Formula & System & Method & Remark & Result \\
\hline
Pca2₁ ZrO2 with 6.25% Ti on the cation sites & (001) film with εxx = εyy = +2% in the film plane, one quasirandom Zr30Ti2O64 supercell, monodomain, index 1 for the long axis, index 3 for the polarization direction relative to fluorite & r2SCAN+rVV10 & not checked against measurements & stiffness matrix element C11 213 GPa; stiffness matrix element C22 351 GPa; stiffness matrix element C33 346 GPa; stiffness matrix element C23 109 GPa; stiffness matrix element C13 61 GPa; stiffness matrix element C12 59 GPa \\
O-deficient orthorhombic Pca2_1 Hf0.5Zr0.5O2 with uncompensated vacancies on 1.56% of the O sites & (111) film with εxx = εyy = +2% in the film plane, one quasirandom Hf16Zr16O63 supercell, monodomain, index 1 for the long axis, index 3 for the polarization direction relative to fluorite & r2SCAN+rVV10 & not checked against measurements & stiffness matrix element C11 319 GPa; stiffness matrix element C22 377 GPa; stiffness matrix element C33 365 GPa; stiffness matrix element C23 113 GPa; stiffness matrix element C13 83 GPa; stiffness matrix element C12 114 GPa \\
hexagonal wurtzite Al0.67Sc0.33N having Be on 6.25% of its cation sites and compensating vacancies on 2.08% of its N sites & no applied stress, one SQS realization with cell contents Al29Sc16Be3N47, uniformly poled (one domain) & PBEsol & not checked against measurements & stiffness matrix element C11 271 GPa; stiffness matrix element C12 135 GPa; stiffness matrix element C13 120 GPa; stiffness matrix element C33 175 GPa; stiffness matrix element C44 86 GPa \\
vacancy-compensated Nd-doped Pca2₁ ZrO2, Nd on 12.5% of cation sites and vacancies on 3.12% of O sites & zero external stress, one Zr28Nd4O62 SQS supercell, one domain, index 1 for the long axis and 3 for the polar axis, pointing along P relative to fluorite & HSE06 & not checked against measurements; the polar phase is strongly distorted & stiffness matrix element C11 284 GPa; stiffness matrix element C22 391 GPa; stiffness matrix element C33 373 GPa; stiffness matrix element C23 129 GPa; stiffness matrix element C13 79 GPa; stiffness matrix element C12 109 GPa \\
vacancy-compensated Ca-doped Pca2₁ Hf0.5Zr0.5O2, Ca on 3.12% of cation sites and vacancies on 1.56% of O sites & (111) film with εxx = εyy = 0% in the film plane, one quasirandom Zr16Hf15CaO63 supercell, monodomain, index 1 for the long axis, index 3 for the polarization direction relative to fluorite & r2SCAN & not checked against measurements & stiffness matrix element C11 357 GPa; stiffness matrix element C22 388 GPa; stiffness matrix element C33 387 GPa; stiffness matrix element C23 128 GPa; stiffness matrix element C13 109 GPa; stiffness matrix element C12 139 GPa \\
cation-codoped polar orthorhombic HfO2 containing Si (3.12% of cation sites) and Ti (3.12% of cation sites) & zero external stress, one Hf30SiTiO64 SQS supercell, one domain, index 1 for the long axis and 3 for the polar axis, pointing along P relative to fluorite & r2SCAN & not checked against measurements & stiffness matrix element C11 287 GPa; stiffness matrix element C22 388 GPa; stiffness matrix element C33 390 GPa; stiffness matrix element C23 126 GPa; stiffness matrix element C13 75 GPa; stiffness matrix element C12 107 GPa \\
wz-Al0.83Sc0.17N with a cation-site Ga concentration of 50% & no applied stress, one SQS realization with cell contents Ga24Al16Sc8N48, uniformly poled (one domain) & LDA & not checked against measurements & stiffness matrix element C11 328 GPa; stiffness matrix element C12 146 GPa; stiffness matrix element C13 124 GPa; stiffness matrix element C33 305 GPa; stiffness matrix element C44 89 GPa \\
wurtzite AlN with In on 16.7% of the cation sites and Y on 16.7% of the cation sites & stress-free, one quasi-random Al32In8Y8N48 cell, single domain & HSE06 & not checked against measurements & stiffness matrix element C11 289 GPa; stiffness matrix element C12 131 GPa; stiffness matrix element C13 114 GPa; stiffness matrix element C33 275 GPa; stiffness matrix element C44 84 GPa \\
wurtzite AlN co-doped with Be (12.5% of cation sites) and Ge (12.5% of cation sites) & no applied stress, one SQS realization with cell contents Al36Be6Ge6N48, uniformly poled (one domain) & r2SCAN & not checked against measurements & stiffness matrix element C11 397 GPa; stiffness matrix element C12 130 GPa; stiffness matrix element C13 100 GPa; stiffness matrix element C33 377 GPa; stiffness matrix element C44 119 GPa \\
vacancy-compensated Zn-doped Pca2₁ ZrO2, Zn on 3.12% of cation sites and vacancies on 1.56% of O sites & (111) film with εxx = εyy = +2% in the film plane, one quasirandom Zr31ZnO63 supercell, monodomain, index 1 for the long axis, index 3 for the polarization direction relative to fluorite & r2SCAN+rVV10 & not checked against measurements & stiffness matrix element C11 269 GPa; stiffness matrix element C22 355 GPa; stiffness matrix element C33 363 GPa; stiffness matrix element C23 113 GPa; stiffness matrix element C13 75 GPa; stiffness matrix element C12 96 GPa \\
wurtzite AlN co-doped with Zn (4.17% of cation sites) and Zr (4.17% of cation sites) & no applied stress, one SQS realization with cell contents Al44Zn2Zr2N48, uniformly poled (one domain) & r2SCAN+rVV10 & not checked against measurements & stiffness matrix element C11 381 GPa; stiffness matrix element C12 142 GPa; stiffness matrix element C13 114 GPa; stiffness matrix element C33 351 GPa; stiffness matrix element C44 113 GPa \\
Pca2₁ HfO2 with 12.5% Ti on the cation sites & (111) film with εxx = εyy = 0% in the film plane, one quasirandom Hf28Ti4O64 supercell, monodomain, index 1 for the long axis, index 3 for the polarization direction relative to fluorite & PBEsol & not checked against measurements & stiffness matrix element C11 323 GPa; stiffness matrix element C22 382 GPa; stiffness matrix element C33 372 GPa; stiffness matrix element C23 117 GPa; stiffness matrix element C13 84 GPa; stiffness matrix element C12 120 GPa \\
hexagonal wurtzite Zn0.67Mg0.33O having Na on 4.17% of its cation sites and compensating vacancies on 2.08% of its O sites & no applied stress, one SQS realization with cell contents Zn30Mg16Na2O47, uniformly poled (one domain) & r2SCAN & not checked against measurements & stiffness matrix element C11 188 GPa; stiffness matrix element C12 109 GPa; stiffness matrix element C13 96 GPa; stiffness matrix element C33 170 GPa; stiffness matrix element C44 41 GPa \\
polar o-phase Hf0.5Zr0.5O2 (Pca2_1) doped with Al on 6.25% of cation sites, with 1.56% of the O sites vacant for charge compensation and a further 1.56% vacant uncompensated & zero external stress, one Hf15Zr15Al2O62 SQS supercell, one domain, index 1 for the long axis and 3 for the polar axis, pointing along P relative to fluorite & HSE06 & not checked against measurements & stiffness matrix element C11 317 GPa; stiffness matrix element C22 391 GPa; stiffness matrix element C33 393 GPa; stiffness matrix element C23 130 GPa; stiffness matrix element C13 91 GPa; stiffness matrix element C12 123 GPa \\
vacancy-compensated Ni-doped Pca2₁ Hf0.5Zr0.5O2, Ni on 6.25% of cation sites and vacancies on 3.12% of O sites & zero external stress, one Hf15Zr15Ni2O62 SQS supercell, one domain, index 1 for the long axis and 3 for the polar axis, pointing along P relative to fluorite & r2SCAN & not checked against measurements & stiffness matrix element C11 337 GPa; stiffness matrix element C22 375 GPa; stiffness matrix element C33 388 GPa; stiffness matrix element C23 130 GPa; stiffness matrix element C13 106 GPa; stiffness matrix element C12 134 GPa \\
vacancy-compensated Sr-doped Pca2₁ ZrO2, Sr on 3.12% of cation sites and vacancies on 1.56% of O sites & (111) film with εxx = εyy = -1% in the film plane, one quasirandom Zr31SrO63 supercell, monodomain, index 1 for the long axis, index 3 for the polarization direction relative to fluorite & r2SCAN+rVV10 & not checked against measurements & stiffness matrix element C11 382 GPa; stiffness matrix element C22 365 GPa; stiffness matrix element C33 356 GPa; stiffness matrix element C23 120 GPa; stiffness matrix element C13 118 GPa; stiffness matrix element C12 152 GPa \\